DFT results

| Formula | Space group | System | Method | Remark | Result | experimental value |
|---|---|---|---|---|---|---|
| ZrSn₃S₈ | - | free-standing 2D crystal, biaxial in-plane strain ε = +1.2% | rSCAN | - | E_vac − E_CBM 5.97 eV | - |
| tetragonal Mn₂AsCl | P4mm, No. 99 | - | PBEsol+SOC | - | maximum local spin moment 3.470 μ_B | - |
| hexagonal La₅Sb₃ | P6₃/mcm, No. 193 | - | DFT-PBE | - | theoretical density 6.663 g/cm³; average nearest-neighbor distance 3.261 Å; lattice parameter along the a axis 9.563 Å; unit-cell parameter c 6.669 Å; mean distance d_avg of the 11 nearest atoms from the Sb site 3.517 Å | a = 9.42, c = 6.62 Å (D8_8) |
| Y2InVO7 | Cm | - | DFT-PBEsol | - | mean distance d_avg of the 4 nearest atoms from the In site 2.051 Å | - |
| trigonal AlB₅N₅P | P3m1, No. 156 | at a pressure of 2 GPa | PET-OMAD-S+D3(BJ) (machine-learned potential) | - | atomic volume 8.8 Å³ per atom | - |
| SrHfS₆ | - | free-standing 2D crystal | DFT-PBE | without LO-TO splitting | top zone-centre optical mode 302 cm⁻¹ | - |
| tetragonal KMgP | P4/nmm, No. 129 | under biaxial strain of -3% in the (110) plane | DFT-PBEsol | - | static dielectric constant 10.7 | - |
| GeSnSe₄ | - | free-standing 2D crystal | DFT-PBEsol | - | E_vac − E_CBM 5.62 eV | - |